Simulation summary

When Y2PSe (I41/amd) is calculated with r2SCAN meta-GGA, the interband contribution to ε2 at 0.5 eV is 6.1, the interband contribution to ε2 at 0.75 eV is 14, the interband contribution to ε2 at 1 eV is 5.6, the interband contribution to ε2 at 1.25 eV is 2.5, the interband contribution to ε2 at 1.5 eV is 1.4 and the interband contribution to ε2 at 2 eV is 0.71.

We ran r2SCAN meta-GGA on tetragonal Cr3MnAl2 (No. 99) and found that its interband contribution to ε2 at 0.5 eV is 39, its interband contribution to ε2 at 0.75 eV is 22, its interband contribution to ε2 at 1 eV is 20, its interband contribution to ε2 at 1.25 eV is 25, its interband contribution to ε2 at 1.5 eV is 26 and its interband contribution to ε2 at 2 eV is 22.